We ran PBEsol on rescaled r2SCAN geometries on interstitial Br in RuAl (space group Pm-3m) (under 1 bar each of HBr and H2, if no compound forms) (remark: not checked against measurements; the small cell strains the interstitial, raising its energy) and found that its log10 of the equilibrium concentration of dissolved Br in atoms per host atom at 100 °C is -101.9, its log10 of the equilibrium concentration of dissolved Br in atoms per host atom at 400 °C is -58.9 and its log10 of the equilibrium concentration of dissolved Br in atoms per host atom at 800 °C is -38.9.